YZr2F11 (Ibam)
functional: r²SCAN
minimum Zr–F interatomic distance: 2.04 Å
minimum Y–F interatomic distance: 2.27 Å

C18H12FeN5O3 (No. 4)
functional: r²SCAN+rVV10
minimum C–H interatomic distance: 1.08 Å
minimum O–N interatomic distance: 1.18 Å
minimum C–O interatomic distance: 1.23 Å
minimum C–N interatomic distance: 1.33 Å
minimum Fe–N interatomic distance: 1.67 Å

Pd5Se (Cmmm)
functional: r²SCAN
minimum Pd–Se interatomic distance: 2.67 Å
smallest palladium–palladium separation d_min: 2.68 Å

Cs3CaIn2Br9 (P-3m1)
functional: r²SCAN+rVV10
minimum In–Br interatomic distance: 2.79 Å
minimum Ca–Br interatomic distance: 2.84 Å
minimum Cs–Br interatomic distance: 3.95 Å

VNi3Zn2 (P4/mmm)
functional: r²SCAN
minimum Ni–Zn interatomic distance: 2.50 Å
minimum V–Ni interatomic distance: 2.53 Å

MnMoWTa (No. 216)
functional: r²SCAN
minimum Ta–Mo interatomic distance: 2.69 Å
minimum W–Mn interatomic distance: 2.69 Å

Zn2Au3Ba (No. 63)
functional: r²SCAN
minimum Au–Zn interatomic distance: 2.59 Å
minimum Ba–Au interatomic distance: 3.41 Å

Ga2NiMg8 (No. 12)
functional: r²SCAN
minimum Mg–Ni interatomic distance: 2.59 Å
minimum Mg–Ga interatomic distance: 2.80 Å